Simulation summary

Task: estimate the DFT-PBE result for orthorhombic InAl2P3 (Cmc21).
Answer: bulk modulus 75 GPa

Task: estimate the DFT-PBE result for orthorhombic MnGeO4 (Cmmm) (remark: not the ground state).
Answer: bulk modulus 215 GPa

Q: What does MACE-MPA-0 (machine-learned potential) give for monoclinic TiSiO4 (titanium orthosilicate) (P2)?
A: The bulk modulus is 20 GPa.

Q: What does DFT-PBE give for ZnGeN2 (R3m)?
A: The bulk modulus is 141 GPa.